With transition-state theory on optB88-vdW//r2SCAN+rVV10, we obtain for the reaction Cl* + aniline → NHPh* + HCl on chlorinated monoclinic HfO2(-111) surface with 2.3 terminal and 6.9 bridging Cl atoms per nm² (A = 1.31 nm², P = 10 Pa) (remark: r2SCAN+rVV10 missed its lab check on sticking probabilities; a lower path may exist; includes the strain of a crowded layer; the saddle may be that of another motion) a log10(r_net / s⁻¹) per site at 150 °C, competing reactions neglected of -11.8, a log10(r_net / s⁻¹) per site at 250 °C, competing reactions neglected of -9.9, a log10(r_net / s⁻¹) per site at 350 °C, competing reactions neglected of -8.5 and a log10(r_net / s⁻¹) per site at 450 °C, competing reactions neglected of -7.6.